| formula | symmetry | functional | result |
|---|---|---|---|
| InCoSr$_2$O$_5$ | Ima2 | DFT-r2SCAN | calculated E$_g$ 0.00 eV |
| Zn$_2$Ni$_2$B | C2/m | DFT-r2SCAN | net spin moment 0.00 μB per atom |
| Sn$_5$NbKCs$_2$ | Cmcm | DFT-PBE | net spin moment 0.00 μB per atom |
| Fe$_5$B$_2$ | C2/c | DFT-PBE | net spin moment 1.39 μB per atom |